{"compound": "AuRb4ICl2", "space_group": "P2/m", "system": "Br atom occupying a Cl lattice site (site 2 of 2), 1 in 8", "method": "GGA-PBEsol", "energy of substitution [eV]": 0.23}
{"compound": "CaF2-type CoSi2", "system": "Ti atom occupying a Si lattice site, 1 in 16", "method": "GGA-PBEsol", "energy of substitution [eV]": 0.02}
{"compound": "CdHgTe2", "space_group": "P3121", "system": "Sb substituting for Hg, 1 in 9", "method": "r²SCAN", "remark": "doubtful", "energy of substitution [eV]": 1.44}
{"compound": "InNi2U2", "space_group": "P4/mbm", "system": "Al atom occupying an In lattice site, 1 in 6", "method": "LDA", "remark": "doubtful: it includes the strain energy of another functional's geometry", "energy of substitution [eV]": -0.29}
{"compound": "CoGa2", "space_group": "P21/m", "system": "Al substituting for Ga (11-fold site), 1 in 24", "method": "PET-OMAD-S (machine-learned potential)", "energy of substitution [eV]": -0.31}
{"compound": "Si-III", "system": "Cd on a lattice site, 1 in 64", "method": "PET-OMat-S (machine-learned potential)", "energy of substitution [eV]": 1.28}
{"compound": "Mg2EuSb2", "space_group": "P-3m1", "system": "Yb atom occupying a Eu lattice site, 1 in 6", "method": "HSE", "remark": "doubtful: it includes the strain energy of another functional's geometry", "energy of substitution [eV]": 0.35}
{"compound": "cubic ZnO2", "system": "Al atom occupying a Zn lattice site, 1 in 16", "method": "GGA-PBEsol", "energy of substitution [eV]": -1.94}
{"compound": "Pt3SnSe8", "space_group": "C2/m", "system": "Ga atom occupying a Pt lattice site (site 1 of 2), 1 in 6", "method": "rVV10", "remark": "doubtful: it relaxed to a cell whose proportions differ from the given one's by over 8%", "energy of substitution [eV]": 0.13}
{"compound": "Sn2TiZr2Se10", "space_group": "P3m1", "system": "Sb atom occupying a Sn lattice site (site 1 of 2), 1 in 6", "method": "r2SCAN+D3(BJ)", "energy of substitution [eV]": 0.89}
{"compound": "Ca2AuGa", "space_group": "Fm-3m", "system": "Al substituting for Ga, 1 in 8", "method": "HSE", "energy of substitution [eV]": 0.55}
{"compound": "ZrHf3O8", "space_group": "Pm", "system": "P atom occupying an O lattice site (site 2 of 8), 1 in 16", "method": "HSE", "remark": "doubtful: it includes the strain energy of another functional's geometry", "energy of substitution [eV]": 8.20}
{"compound": "CuNb2Ti", "space_group": "P4mm", "system": "vanadium atom occupying a Ti lattice site, 1 in 8", "method": "r²SCAN", "energy of substitution [eV]": 0.40}
{"compound": "Zr2TiGeO8", "space_group": "P2", "system": "Al substituting for Ge, 1 in 4", "method": "WC", "remark": "doubtful: it includes the strain energy of another functional's geometry", "energy of substitution [eV]": -1.75}
{"compound": "AlCuNiZr", "space_group": "P-6m2", "system": "Ti atom occupying a Zr lattice site (8-fold site), 1 in 8", "method": "HSE", "remark": "doubtful: it includes the strain energy of another functional's geometry", "energy of substitution [eV]": 0.51}
{"compound": "MoTaN", "space_group": "P4/nmm", "system": "Cd atom occupying a Ta lattice site, 1 in 8", "method": "r²SCAN", "energy of substitution [eV]": 3.54}
{"compound": "pyrite-type GeN2", "space_group": "Pa-3", "system": "Bi substituting for Ge, 1 in 8", "method": "LAK", "remark": "doubtful: it includes the strain energy of another functional's geometry", "energy of substitution [eV]": 5.00}
{"compound": "AgPt9Mg2", "space_group": "P4/mmm", "system": "Li atom occupying a Mg lattice site, 1 in 4", "method": "SOGGA11", "energy of substitution [eV]": 0.56}
{"compound": "B2 FeSi", "system": "Cu atom occupying a Si lattice site, 1 in 16", "method": "GGA-PBEsol", "energy of substitution [eV]": 1.22}
{"compound": "GaSF", "system": "Ge atom occupying a Ga lattice site in a sheet, 1 in 12", "method": "BLYP", "remark": "doubtful: it includes the strain energy of another functional's geometry", "energy of substitution [eV]": 1.92}
{"compound": "L12 TaCo3", "space_group": "Pm-3m", "system": "Na substituting for Ta, 1 in 8", "method": "PET-MAD-S 1.6 (machine-learned potential)", "energy of substitution [eV]": 4.91}
{"compound": "Sn2Ge3", "space_group": "C2/m", "system": "Sb atom occupying a Ge lattice site (site 2 of 3), 1 in 18", "method": "SOGGA11", "remark": "doubtful: it includes the strain energy of another functional's geometry", "energy of substitution [eV]": 0.48}
{"compound": "Zr4BN2", "space_group": "Cmcm", "system": "O substituting for N, 1 in 12", "method": "SevenNet-0 (machine-learned potential)", "energy of substitution [eV]": -1.39}
{"compound": "Rh6BaSi4", "space_group": "P-6m2", "system": "Ga atom occupying a Si lattice site (9-fold site), 1 in 12", "method": "r²SCAN", "energy of substitution [eV]": 1.26}